{"formula": "gallium nitride (GaN)", "case": "Mn_Ga–Li_Ga, charge -2, spin 2, about Cs symmetry, nucleus: Ga with 4 N at 1.93 to 1.96 Å, 3.23 Å from the atom with the most spin, mean of 2 alike", "xc": "HSE06", "remark": "the isotropic part lacks core polarization", "Fermi contact term for ⁶⁹Ga [MHz]": 12.4, "anisotropic part (A∥ − a_iso)/2 of the ⁶⁹Ga hyperfine interaction [MHz]": 0.72}
{"formula": "beta-Ga2O3", "sg": "C2/m", "case": "V_O–S_O, charge +1, spin 1/2, on the O site with 3 Ga at a mean 1.91 Å and the O site with 3 Ga at a mean 1.91 Å, about C1 symmetry, nucleus: Ga with 5 O at 1.90 to 2.02 Å, 3.54 Å from the atom with the most spin", "xc": "HSE06", "remark": "this charge is never the stable one; the isotropic part lacks core polarization", "Fermi contact term for ⁶⁹Ga [MHz]": 102, "anisotropic part (A∥ − a_iso)/2 of the ⁶⁹Ga hyperfine interaction [MHz]": 6.53}
{"formula": "zinc-blende GaP", "sg": "F-43m", "case": "Tc on Ga's site, charge -1, spin 1/2, about C3v symmetry, nucleus: Ga with 4 P at 2.37 Å, 3.81 Å from the atom with the most spin, mean of 6 alike", "xc": "r2SCAN on HSE06 geometries", "remark": "the isotropic part lacks core polarization; in a test radical the isotropic part was over 25% off the all-electron value", "Fermi contact term for ⁶⁹Ga [MHz]": 32.2, "anisotropic part (A∥ − a_iso)/2 of the ⁶⁹Ga hyperfine interaction [MHz]": 1.23}
{"formula": "gallium arsenide (GaAs)", "case": "V_As–Mg_Ga, charge +1, spin 1/2, about C3v symmetry, nucleus: Ga with 3 As at 2.42 to 2.43 Å, with the most spin, mean of 3 alike", "xc": "r2SCAN on HSE06 geometries", "remark": "this charge is never the stable one; not fully relaxed; the isotropic part lacks core polarization; in a test radical the isotropic part was over 25% off the all-electron value", "Fermi contact term for ⁶⁹Ga [MHz]": 66.6, "anisotropic part (A∥ − a_iso)/2 of the ⁶⁹Ga hyperfine interaction [MHz]": 31.5}